| Crystal | Space group | System | Method | Result |
|---|---|---|---|---|
| Zr3NiO | Cmcm | +1.5% biaxial strain in the (010) plane, other dimensions held | r2SCAN | density of states within about 0.2 eV of the Fermi level 0.669 states/eV per atom; energy relative to the unstrained cell 8.396 meV/atom; mean in-plane stress, positive in tension 5.367 GPa |
| ZnHg3S4 | Amm2 | - | PBEsol | lowest optical phonon at the zone centre (negative if imaginary) 19.65 cm⁻¹ |